Computed values

With OFR2, we obtain for a neutral yttrium interstitial in AgS2Y (Pnma, #62) (32-atom cell) a computed widest band gap in the vicinity of the Fermi level of 0.867 eV and a computed HOMO-LUMO energy gap ΔE_HL of 0.000 eV.

Calculations on Mo3Se6Te2W (Pmm2, #25) with r2SCAN+D3(BJ) yield a computed widest band gap in the vicinity of the Fermi level of 0.827 eV and a computed HOMO-LUMO energy gap ΔE_HL of 0.827 eV.

With HISS, we obtain for a (110) slab of AlCuMnPt (about 11 Å thick, with In for the outermost Al) a net magnetization of 1.13 Bohr magnetons per atom.

Calculations on a zinc atom occupying a tin lattice site in Au3Sc4Sn (R-3m, #166) (1 in 4) with r2SCAN+SOC yield a substitutional energy of 0.18 eV.

Calculations on Cr2HfN4V(11-20) surface (R3m, #160) (4.5 Å film) with PBEsol yield a DOS within ~0.2 eV of E_F of 0.421 states/eV per atom, a spin polarization near the Fermi level of 32.77 % and a largest local magnetic moment (spin contribution) of 2.124 μB.

Calculations on a (001) slab of F2Fe (about 10 Å thick, with Br for the outermost F) with LDA yield a CBM depth below vacuum of 5.60 eV.

Calculations on CuInSn (P4/nmm, #129) with LDA (remark: doubtful: it includes the strain energy of another functional's geometry) yield an enthalpy of formation of -0.02 eV per atom.

Calculations on Cu5Pd7(100) surface (C2/m, #12) (7.2 Å film) with PBEsol (remark: doubtful: the cells may differ in a second way, such as a distortion that only some of them made, so their differences needn't come from the stated change) yield an E_vac − E_F of 5.15 eV.

Calculations on a gold atom occupying a rhodium lattice site in Al3GaRh4 (P4/mmm, #123) (1 in 16) with rMS-RPBEl yield a DOS within ~0.4 eV of E_F of 0.430 states/eV per atom.

Calculations on a neutral iron monovacancy in quadruple perovskite Cu3Fe4LuO12 (40-atom cell, from the pure elements) with PBEsol (remark: doubtful) yield an energy of formation of 3.42 eV.

Calculations on CoGe2Ho(001) surface (Cmcm, #63) (4.1 Å film) with PBEsol yield a surface energy of 1.28 J m⁻².

With PBEsol+DMFT, we obtain for Cu4Ge2MnNiS8 (Amm2, #38) a computed VBM–CBM gap of 0.00 eV.

With r2SCAN, we obtain for a neutral oxygen monovacancy (3-fold site) in CoCuMgO4 (Imma, #74) (28-atom cell) (remark: doubtful) an average nearest-neighbor outward relaxation at the defect site of 0.389 angstrom and a maximum atomic displacement in the host lattice of 1.024 angstrom.

Calculations on the (110) surface of Sc5CoGa4 (P4/mmm) (6.8 Å film) with r2SCAN yield a surface energy of 1.39 J m⁻².

Calculations on the (110) surface of Ta2Mo3 (P4/mmm) (9.0 Å film) with HSE06 yield a computed VBM–CBM gap of 0.00 eV.

Calculations on a neutral C vacancy in Ta4AuSiC2 (P-6m2) (32-atom cell, from the pure elements) with HSE06 (remark: doubtful: it includes the strain energy of another functional's geometry) yield an energy of formation of 2.74 eV.

Calculations on an indium atom occupying an antimony lattice site in Ca5Sb3 (P63/mcm, #193) (1 in 12) with r2SCAN yield a DOS within ~0.4 eV of E_F of 0.258 states/eV per atom.

With r2SCAN, we obtain for the (110) surface of Sc5MnCu4 (P4/mmm) (9.0 Å film) a DOS within ~0.2 eV of E_F of 0.904 states/eV per atom, a spin polarization near the Fermi level of -8.40 % and a largest local magnetic moment (spin contribution) of 3.885 μB.

Calculations on a sheet of MoVS4 with HSE06 yield a DOS within ~0.4 eV of E_F of 0.296 states/eV per atom.

Calculations on CaSe2Sn (P4/mmm, #123) with PET-MAD-S 1.6+D3(BJ) (machine-learned potential) yield an average volume per atom of 26.3 Å³ per atom.

With r2SCAN, we obtain for Rb2K2CdP2 (R-3m) a hole effective mass m_h* harmonically averaged over directions of 2.031 m_0.

Calculations on LaNiPt4 (P6/mmm, #191) with r2SCAN yield an a-axis lattice constant of 5.386 angstrom, a unit-cell parameter c of 8.468 angstrom, a ρ of 15.27 g/cm³, a mean NN distance of 2.659 angstrom and an avg. distance from Ni to its 6 NNs of 2.529 angstrom.

Calculations on Ru2V5(100) surface (C2/m, #12) (4.6 Å film) with r2SCAN yield a mean NN distance of 2.465 angstrom, a geometric slab thickness excluding atomic radii of 3.709 angstrom and a minimum distance between any two atoms of 2.449 angstrom.

Calculations on CoNi2Ti3 (Immm, #71) with r2SCAN yield a computed VBM–CBM gap of 0.00 eV.

Calculations on the (001) surface of Hf2TiO6 (P42/mnm) (14.0 Å film) with r2SCAN yield a computed direct band gap of 3.042 eV.

Calculations on a boron atom occupying a silicon lattice site (site 10 of 10) in Si5Sn2 (P1, #1) (1 in 20) with HSE06 yield a DOS within ~0.4 eV of E_F of 0.073 states/eV per atom.

Calculations on Cd2MgSTe2(11-20) surface (P3m1, #156) (4.4 Å film) with r2SCAN+D4 yield a computed direct band gap of 2.748 eV.

Calculations on CoMgZn12(110) surface (C2/m, #12) (11.7 Å film) with LDA yield a computed VBM–CBM gap of 0.00 eV.

Calculations on CIn5N5Sc (P1, #1) (close pair) with r2SCAN+rVV10 yield a computed widest band gap in the vicinity of the Fermi level of 0.443 eV and a computed HOMO-LUMO energy gap ΔE_HL of 0.443 eV.

Calculations on a neutral arsenic monovacancy (site 3 of 6) in As6GaIn5 (P3m1, #156) (36-atom cell, from the pure elements) with HSE06 (remark: doubtful: it includes the strain energy of another functional's geometry) yield an energy of formation of 3.01 eV.

With LDA+U, we obtain for CuOPU(100) surface (P4/nmm, #129) (5.6 Å film) a computed VBM–CBM gap of 0.00 eV.

Calculations on SrRh6SbAs3 (P-6m2) with HSE06 yield a DOS within ~0.4 eV of E_F of 0.380 states/eV per atom.